Calculated properties

polar o-phase (Pca21) HfO2 (001) film with 6 layers of metal ions and vacuum on both sides, polar axis along c, 1×2 supercell (52 Å²) with 2 OH⁻ adsorbed on the positive surface and 2 H⁺ on the negative surface, 2 Dy substituting for Hf and 1 oxygen vacancy, dopants in the outermost cation layer of the positive polar surface by PBEsol on r2SCAN+rVV10 geometries (remark: not checked against measurements; includes a lasting rearrangement of the host; sensitive to the arrangement of H) -> vacuum-level offset of the doped film minus that of the undoped film (positively polarized surface relative to negatively polarized surface) 0.05 eV
polar o-phase (Pca21) HfO2 (001) film with 6 layers of metal ions and vacuum on both sides, polar axis along c, 1×2 supercell (52 Å²) with 2 OH⁻ adsorbed on the positive surface and 2 H⁺ on the negative surface, 1 Ca substituting for Hf and 1 oxygen vacancy, dopants in the outermost cation layer of the positive polar surface by r2SCAN on r2SCAN+rVV10 geometries (remark: not checked against measurements; sensitive to the arrangement of H) -> vacuum-level offset of the doped film minus that of the undoped film (positively polarized surface relative to negatively polarized surface) 0.82 eV
polar o-phase (Pca21) HfO2 (001) film with 6 layers of metal ions and vacuum on both sides, polar axis along c, 1×2 supercell (52 Å²) with 2 OH⁻ adsorbed on the positive surface and 2 H⁺ on the negative surface, 2 Sc substituting for Hf and 1 oxygen vacancy, dopants in the outermost cation layer of the positive polar surface by PBEsol on r2SCAN+rVV10 geometries (remark: not checked against measurements; sensitive to the arrangement of H) -> vacuum-level offset of the doped film minus that of the undoped film (positively polarized surface relative to negatively polarized surface) -0.10 eV
a free-standing (001) film of 6 cation layers cut from polar orthorhombic (Pca21) ZrO2, polar axis c, 1×2 cell, with 2 × (OH⁻ added on the positive face and H⁺ added on the negative face), doped with 2 Al for Zr and 1 O vacancy per 53 Å² cell, dopants in the middle layers by r2SCAN on r2SCAN+rVV10 geometries (remark: not checked against measurements; the doped film is only metastable; sensitive to the arrangement of H; its sign can depend on which middle layer the dopants took) -> vacuum-level offset of the doped film minus that of the undoped film (positively polarized surface relative to negatively polarized surface) 0.28 eV